surface-hydroxylated anatase TiO2(001) (4.7 OH_t/nm²), surface Ti atom (bonded to 4 O, and to N of the adsorbate; 1.5 Å below the adsorbate-free surface's top heavy atom) beside the adsorbed product of the step OH* + aniline → NHPh* + H2O, coverage 0.78 per nm² / r2SCAN on r2SCAN+rVV10 geometries (remark: the real surface's full reconstruction is left out; the product may have lower forms) / Bader charge of Ti (ground state): 2.22 e / Bader charge of Ti (with the core hole, counting its charge): 1.97 e
TiN(001)/m-HfO2(010)/TiN(001) stack with 7.5 extra O atoms per nm², Ti atom (bonded to 5 N at 1.91 to 2.09 Å; 2.1 Å from the defect's centre; 0.4 Å into the electrode from the electrode's outer plane) at an O vacancy (1.6 Å into the monoclinic HfO2(010) from the electrode's outer plane) in a stack / r2SCAN (remark: one small model of the interface; a lower structure may be missing) / Bader charge of Ti (ground state): 1.90 e
bare TiN(100), surface Ti atom (bonded to 5 N, and to O of the adsorbate; 0.3 Å above the adsorbate-free surface's top heavy atom; one of 3 alike) beside the adsorbed product of the step RuO4 → RuO3* + O*, coverage 0.86 per nm² / r2SCAN on r2SCAN+rVV10 geometries (remark: may be in another magnetic state; the product may have lower forms) / Bader charge of Ti (ground state): 1.99 e / local spin moment of Ti (ground state): 0.00 μB / range of the initial-state Ti 2p3/2 shifts over the like atoms (highest less lowest): 0.28 eV
bare C54-TiSi2(001), surface Ti atom (bonded to 7 Si, and to O of the adsorbate; 0.1 Å below the adsorbate-free surface's top heavy atom) beside reacted NO (split into N (on Si and Ti) and O (on Si and Ti)), coverage 0.64 per nm² / r2SCAN on r2SCAN+rVV10 geometries (remark: the thin slab distorts; the surface is metastable, as it has a lower form; other products may be lower) / Bader charge of Ti (ground state): 1.28 e / Bader charge of Ti (with the core hole, counting its charge): 0.88 e
copper dialuminide (No. 140), Ti_Al + F_i defect complex, θ phase structure, 96-site supercell, 1.90 Å apart, sharing no host neighbours, F beside 1 Al / r2SCAN (remark: leaves out electrons at density maxima between the atoms) / Bader charge of Ti: 1.33 e / Bader charge of F: -0.92 e
bare RuAl(110) surface, Ti atom (in Br3Ti; bonded to 3 Br, and to Ru and 2 Al of the surface) of reacted TiBr4 (split into Br3Ti (on Al and Ru) and Br (on Ru)), coverage 1.00 per nm² / r2SCAN on r2SCAN+rVV10 geometries (remark: other products may be lower) / Bader charge of Ti (ground state): 1.50 e / Bader charge of Ti (with the core hole, counting its charge): 1.15 e / adsorbate's gain of Bader electrons with the core hole (which overstates the charge transfer): 1.20
uncovered (0001) face of ruthenium, Ti atom (in Cl2Ti; bonded to 2 Cl, and to 4 Ru of the surface) of the adsorbed product of the step TiCl3* → TiCl2* + Cl* (earlier: TiCl4 dissociates at its bond to Cl), coverage 0.99 per nm² / r2SCAN on r2SCAN+rVV10 geometries (remark: the product may have lower forms) / Bader charge of Ti (ground state): 1.45 e / Bader charge of Ti (with the core hole, counting its charge): 1.10 e / adsorbate's gain of Bader electrons with the core hole (which overstates the charge transfer): 1.26
titanium interstitial in amorphous W2N, relaxed from the largest voids, mean over sites / r2SCAN (remark: a learned potential made the glass) / Bader charge of Ti (at the easiest hop's saddle): 1.63 e / Bader volume of Ti (at the easiest hop's saddle): 8.7 Å³ / magnetic moment of Ti (at the easiest hop's saddle): 0.0 μB / distance from Ti to its nearest atom (at the easiest hop's saddle): 1.97 Å
one Ti adatom on free-standing monolayer 1H-MoS2 with three vacant S columns around one ring, where it lands / r2SCAN+rVV10 / Bader charge of Ti: 1.15 e / Hirshfeld moment of Ti: 0.16 μB / net spin moment: 0 μB / shortest Ti-Mo distance: 2.51 Å / shortest Ti-S distance: 2.53 Å
(-111)-oriented monoclinic HfO2 after surface hydroxylation (2.3 × 10¹⁴ terminal and 2.3 × 10¹⁴ bridging OH groups/cm²), Ti atom (in Cl3Ti; bonded to 3 Cl, and to 2 O of the surface) of the adsorbed product of the step O-H* + TiCl4 → O-TiCl3* + HCl, coverage 0.76 per nm² / r2SCAN on r2SCAN+rVV10 geometries (remark: the product may have lower forms; less sure, as electrons probably drifted into a level that the hole pulls down) / Bader charge of Ti (with the core hole, counting its charge): 1.87 e / adsorbate's gain of Bader electrons with the core hole (which overstates the charge transfer): 0.61